r2SCAN+rVV10 gives tetragonal ordered Cd₀.₂Zn₀.₈Se (I4̄, #82) a calculated density of 5.43 g/cm3, a formation energy ΔEcp relative to the most competing phases of 5 meV per atom and an atomization energy per atom of 2.96 eV/atom. DFT (r2SCAN) predicts that tetragonal Be1 Hg1 Se2 (I4̄2d, #122) has a r2SCAN Boltzmann-transport lattice thermal conductivity κl along the best-conducting direction at 300 K of 1.63 W/m-K. DFT (r2SCAN) predicts that a (202̄3) slab of hexagonal C2 Cr1 Sc1 (P6₃/mmc, #194) has a surface energy γ of 2.17 J/m^2. DFT (r2SCAN) predicts that a (110) slab of cubic Laves phase CaPd₂ has a surface energy γ of 1.26 J/m^2. HSEsol predicts that orthorhombic Ca3 Mg1 Te4 (Cmmm, #65) has a calculated band gap Eg of 2.22 eV. r2SCAN+rVV10 gives the (110) surface of orthorhombic MgSiN2 (Pna21) (remark: may be polar) a surface energy γ of 2.61 J/m^2. hybrid DFT (HSE06) gives tetragonal Ca4 Sb2 Te1 (I4̄2d, #122) a magnetic moment per atom of 0.00 μB/atom. PBEsol with the coupling to phonons, with spin-orbit coupling gives Bi2AsTe (R-3m) an electronic heat capacity coefficient γel (SOC included) of 8.75 mJ/(mol K²).